With r²SCAN+rVV10, we obtain for a neutral vanadium monovacancy in Mg₄VS₅ (I4/m) (at the V-rich extreme) a defect formation energy of 2.05 eV.

Calculations on HfTiW₂C₄ (P-3m1) with r2SCAN yield a volume of 10.7 Å³/atom.

Calculations on ScVTe2 (P-3m1) with r²SCAN+rVV10 yield a net moment of 0.62 μB/atom.

With HSE06, we obtain for BiAsSe₃ (C2/m) a calculated band gap of 1.08 eV.

Calculations on AcNbO4 (P2/c) with r2SCAN yield a mean surface energy of the equilibrium shape of 0.73 J/m², a share of the equilibrium shape on its main form of face of 40 %, a flatness of the equilibrium shape of 1.1, an elongation of the equilibrium shape of 1.47, a sphericity of the equilibrium shape of 0.88 and a formation energy of a 5 nm particle of -3.319 eV per atom.

Calculations on the (11-2) surface of La2Mo3O12 (C2/c) with r2SCAN yield a surface energy of 0.54 J/m2.

Measurements on Cu2CdSiS4 (orthorhombic, Pmn21) find a density of 4.27 g/cm³ (X-ray density). Calculations on Cu₂CdSiS₄ (P2₁/m) with r²SCAN+rVV10 yield a density of 4.27 g/cm³, an energy above competing phases of 57 meV/atom and a cohesive energy of 3.92 eV/atom.

Calculations on ScHf₃P₄ (Pm-3m) with r²SCAN+rVV10 yield a net moment of 0.00 μB/atom.

With HSE06, we obtain for BiF₅ (Pnma) a calculated band gap of 4.16 eV.

Calculations on LuY₉Co₈Al₆ (Pm) with r2SCAN yield an energy of formation of -0.26 eV/atom.

Calculations on NiBi (Cmcm) with r2SCAN yield a density of 11.90 g/cm³, an energy above competing phases of 139 meV/atom, a cohesive energy of 3.33 eV/atom and a states at Fermi level of 0.62 per eV per atom.

Calculations on the Ba₂ZnO₂Te(001) surface (P4/mbm) with r2SCAN yield a surface energy of 0.52 J/m2.